DFT results

## Ba3Bi2 in P-3m1
DFT-r2SCAN results
lowest zone-centre optic mode frequency (negative when imaginary): 49.31 cm⁻¹
isotropic average of the lattice thermal conductivity tensor at 300 K: 0.775 W/mK
basal-plane (⊥ c) lattice thermal conductivity at T = 300 K: 0.763 W/mK
lattice thermal conductivity κ_L along c at 300 K: 0.800 W/mK
direction-averaged lattice contribution to the thermal conductivity at 300 K with every element isotopically pure: 0.776 W/mK

## TiWB in Cmcm
PET-MAD-S 1.6 (machine-learned potential) results
formation energy: -0.66 eV atom⁻¹

## Sn3Ge3Se2S2Te2 in Cm
PET-OMAD-S (machine-learned potential) results
formation energy: -0.28 eV atom⁻¹

## BaSr2ZrAl2O9 in P-3m1, under biaxial strain of +1% in the (0001) plane, other dimensions fixed
PET-OMat-S (machine-learned potential) results
lowest zone-centre optic mode frequency (negative when imaginary): 92.28 cm⁻¹

## ordered Sr0.75Ca1.25As in C2, applied [010]–[001] shear of +2.25%
DFT-r2SCAN results
remark: without LO-TO splitting
highest optical phonon frequency at Γ: 226 cm⁻¹

## Sc3Rh2Ag in P4/mmm
DFT-PBEsol results
formation energy: -0.77 eV atom⁻¹

## VAg3Au in Cmcm
DFT-r2SCAN results
remark: not the ground state; doubtful
atomic volume: 16.5 Å³/atom

## Ni5Al3 in Im-3m
DFT-HSE06 results
atomic volume: 11.4 Å³/atom